Calculated properties

[r2SCAN with a full core hole] amorphous oxide with a metal composition of In:Ga:Zn = 2:1:3, O atom (neighbours Zn at 2.00 Å (which has 4 O), In at 2.12 Å (5 O), In at 2.20 Å (4 O), Zn at 2.27 Å (5 O); 2.88 Å from the defect) at an O vacancy (charge 0; the missing O was bonded to 3 In and 1 Zn; nearest metals Zn at 1.9 Å, In at 1.9 Å, In at 2.1 Å, In at 2.3 Å and Ga at 3.3 Å), 1 eV broadening, energy scale calibrated to ZnO's measured peak (remark: not checked against measurements; a learned potential made the glass): O K-edge XAS peak cross-section (1st of 5 peaks) = 0.53 Mb, O K-edge XAS peak cross-section (peak 2 of 5) = 0.73 Mb, maximum cross-section of the 3rd of 5 peaks in the O K-edge absorption spectrum = 0.88 Mb, O K-edge NEXAFS peak height (absolute cross section, 4th of 5 peaks) = 0.81 Mb, O K-edge NEXAFS peak height (absolute cross section, 5th of 5 peaks) = 0.33 Mb
[optB88-vdW//rev-vdW-DF2] reaction Ni(iPr-amd)2(g) + Al(CH3)3(g) + 1/2 H2(g) → NiAl(s) + 2 CH3CH(CH3)NC(CH3)NC(CH3)CH3(g) + 3 CH4(g), iPr-amd: N,N'-diisopropylacetamidinate (remark: this method missed its lab check, putting depositions too far uphill): ΔEel for the reaction = -2.25 eV, reaction free energy at 200 °C with each gas at 1 bar = -4.02 eV, reaction free energy at 300 °C with each gas at 1 bar = -4.37 eV, reaction free energy at 400 °C with each gas at 1 bar = -4.71 eV
[r2SCAN+rVV10 on r2SCAN geometries] initially bare Mo(110), then modified (added N: 1.2 per nm²), recoil ejection of MoN from the surface, kick along the outward normal to the group MoN as a whole with ligands that it shared with its neighbours, which has 10 Mo-Mo and 3 N-Mo bonds to the surface and whose Mo lies 1.10 Å below the highest atom, 0.84 nm² cell at 0 K (remark: the same calculation in r2SCAN missed its lab check on differences between elements' cohesive energies): E_removal (neutral MoN to infinite separation, unrelaxed) = 12.91 eV
[HSE06] wurtzite AlN (space group P63mc), Zn on Al's site next to Zr on Al's site, charge +1, spin 1/2, about Cs symmetry, nucleus: Zr with 5 N at 2.03 to 2.93 Å, part of the defect, 4.98 Å from the atom with the most spin (remark: the isotropic part lacks core polarization): Zr-91 spin-dipolar hyperfine constant A_dip (A∥ = A_iso + 2A_dip) = -1.22 MHz
[r2SCAN on HSE06 geometries] HfZrO₄ (hafnium zirconate) (space group Pc), vacancy–scandium complex (V_O–Sc_Hf), polar orthorhombic phase, Hf and Zr in alternate (001) planes, charge 0, spin 1/2, on the O site with 2 Hf and 1 Zr at a mean 2.11 Å, about C1 symmetry, nucleus: Sc with 6 O at 2.11 to 2.29 Å, part of the defect, 3.91 Å from the atom with the most spin: Voronoi spin population of the atom = 0.200 electrons
[r2SCAN+rVV10] Mo(110)/w-Al₀.₆₇Sc₀.₃₃N(0001)/Mo(110) capacitor in short circuit, 8 cation planes thick, ordered alloy with zigzag chains of the rarer cation, bcc Mo strained to fit the film, abrupt single-domain model, with Ta in place of the metal of the electrode's first plane at its top interface, at the bottom electrode (remark: this method missed its lab check; includes any change in the interface's bonding): ΔΦB for electrons (P away from electrode − P toward electrode) = -0.41 eV, effective interfacial screening length = -0.016 Å
[r2SCAN+rVV10] germanium (100)-(2×1) with a single iodine on each dimer atom, etch step (*Ge)2(*GeI)GeI + I(g) → (*Ge)2GeI2 + *GeI• (I• breaking the Ge-Ge dimer bond), 1.28 nm² cell (remark: not checked against measurements; a ligand bridges two atoms, which the equation doesn't show; other bonds change too; the product isn't quite the equation's; without the halogen atom's spin-orbit coupling): E(product) − E(separated reactants) = -0.21 eV
[PBEsol + non-self-consistent spin-orbit coupling on rescaled r2SCAN geometries] Re (rhenium) (space group P6₃/mmc), unsupported 0.89-nm-thick nanosheet with (0001) faces, made, 4 atomic layers, 300 K, current along [11-20] (remark: not checked against measurements): ballistic Landauer conductance per width = 12.4 G₀/nm, ballistic conductance per unit cross-sectional area = 1.08 ×10¹⁵ S/m², ratio of ballistic conductance per cross-sectional area to that of the bulk = 1.11, electrical conductivity normalized to the bulk value for the same constant relaxation time = 1.31
[HSE06 band edges on the r2SCAN+rVV10 line-up] TiN/o-Hf₀.₅Zr₀.₅O₂/TiN stack in short circuit ((001)-oriented Pca2_1 film, Ti-terminated (111) electrodes), 8 cation planes thick, ordered alloy, rock-salt TiN strained to fit the film, abrupt single-domain model, polarization counted from cubic fluorite, with Ru in place of the metal of the electrode's first plane at its top interface, polarized away from the top interface (remark: this method missed its lab check; the film became distorted at an interface): conduction-band offset from the electrode Fermi level (P away from the interface) = 1.76 eV, Schottky barrier for electrons ΦBn (P toward the contact) = 0.79 eV, hole Schottky barrier height with polarization pointing away from the interface = 3.96 eV, φBp at the interface where P points from the film into the electrode = 4.94 eV
[LAK on r2SCAN geometries] amorphous In-Ga-Zn oxide (In:Ga:Zn = 1:3:6), O atom (bonded to 1 In, 1 Ga and 1 Zn; 3.24 Å from the defect) at interstitial H (charge -1; as a hydroxyl; nearest metals Zn at 2.6 Å, Zn at 2.7 Å, Zn at 2.9 Å, Ga at 3.0 Å and In at 3.2 Å) (remark: such values missed their lab check; a learned potential made the glass; it may ionize in a larger cell; metals trap two of the electrons, and in HSE06 such forms are almost never as stable as charge +1): C_Q(¹⁷O) = 4.65 MHz
[rev-vdW-DF2] reaction Ni(EtCp)2* + O* → Ni(EtCp)* + cyclo[C(CH2CH3)(O)CHCHCHCH]* on Ni(111) (remark: this method missed its lab check; the path may rise further; only an estimate, as no saddle converged): barrier height from the separately adsorbed reactants = 0.47 eV
[HSE06 on r2SCAN geometries] amorphous indium-gallium oxide (1:5 In:Ga), Ga atom (bonded to 4 O; 3.90 Å from the defect) at interstitial H (charge -1; as a hydroxyl; nearest metals Ga at 2.4 Å, In at 2.6 Å, Ga at 2.6 Å, Ga at 2.9 Å and In at 3.2 Å) (remark: such values missed their lab check; a learned potential made the glass; metals trap two of the electrons, and in HSE06 such forms are almost never as stable as charge +1; includes a lasting rearrangement of the glass): NQCC C_Q for Ga-71 = -15.8 MHz